Computed values

When AsAuRb2 (Cmcm, No. 63) is calculated with r²SCAN+rVV10, the ρ_calc is 5.78 g/cm^3 and the cohesive energy Ec is 2.72 eV/atom.
When PdPt3 (P63/mmc, No. 194) is calculated with r2SCAN meta-GGA, the ρ_calc is 18.82 g/cm^3, the energy relative to competing phases is 61 meV/atom, the cohesive energy Ec is 5.25 eV/atom and the electronic DOS g(EF) is 1.74 per eV per atom.
Experimentally, LiO2Ti (Fm-3m) has a density of 3.8 g/cm³ (powder, cubic, disordered Li and Ti). When LiO2Ti (I41/amd, No. 141) is calculated with r2SCAN meta-GGA, the ρ_calc is 4.18 g/cm^3, the energy relative to competing phases is -18 meV/atom, the cohesive energy Ec is 5.86 eV/atom and the electronic DOS g(EF) is 0.26 per eV per atom.
We ran r²SCAN+rVV10 on PaSb2 (P4/nmm, No. 129) and found that its ρ_calc is 9.72 g/cm^3, its cohesive energy Ec is 4.78 eV/atom and its electronic DOS g(EF) is 0.76 per eV per atom.